First-principles data

Formula	Case	Theory	Remark	Result
wurtzite GaN with Lu on 8.33% of the cation sites	(0001) film at 0% biaxial strain, one quasi-random Ga44Lu4N48 cell, uniform polarization reversal through the layered hexagonal structure	DFT (LDA)	the same calculation in r2SCAN+rVV10 missed its lab check; real films switch at far lower fields	intrinsic Ec from the steepest slope of the path (forward) 41.7 MV/cm; intrinsic coercive field for backward switching, from the steepest slope of the energy path 41.7 MV/cm
α-arsenic(III) selenide	Ge-on-As substitution (Ge_As), occupying 4e with 3 Se neighbours at an average 2.42 Å	G₀W₀@r²SCAN + r²SCAN+rVV10 relaxation energies	a charge may not be stable; not converged with the cell's size; not checked against measurements	(1+/0) CTL above the VBM 0.85 eV; (0/1-) CTL above the VBM 0.77 eV